DFT-PBEsol run on HfNbSe4, nanosheet finished: work function φ = 5.08 eV
DFT-PBEsol run on PtAl2, (110) film, about 8 Å thick, with Ga for the outermost Al finished: work function φ = 4.55 eV